Computed values

formula  space group  case  functional  remark  result
rhombohedral NbMo₆  #148  neutral O interstitial, supercell of 35 atoms  r²SCAN+D3(BJ)-ATM  -  density of states within about 0.4 eV of the Fermi level 0.568 states/eV per atom
cubic PtPd₆Ag  #225  Fe substitutional on Pd, 1 out of 24  vdW-DF-C09  doubtful  density of states within about 0.4 eV of the Fermi level 1.254 states/eV per atom; net spin moment of the cell 6.044 μB
rhombohedral Ba₂Mg₁₇  #166  Ca substitutional on Ba, 1 out of 4  GGA-PBEsol  -  density of states within about 0.4 eV of the Fermi level 0.513 states/eV per atom
B1 titanium monocarbide  -  Cr substitutional on Ti, 1 out of 16  vdW-DF3-opt1  -  density of states within about 0.4 eV of the Fermi level 0.293 states/eV per atom